Simulation summary

Compound	Case	Theory	Length of the Si–C bond to the leaving group [Å]	Imaginary-mode frequency νi (magnitude) [1/cm]	Si···O distance for the bond being formed [Å]	Attack angle relative to the bond to the leaving group [degrees]
first transition state in the aqueous cleavage of the Si-C bond of Si(OSiH3)(OH)2-CH3 (a cluster model of a low-k organosilicate) by OH⁻	3 further explicit waters, etchant at 1 mol/L, associative path; at this point: Si-O forms and H transfer	B3LYP-D4/C-PCM	1.865	158	2.383	82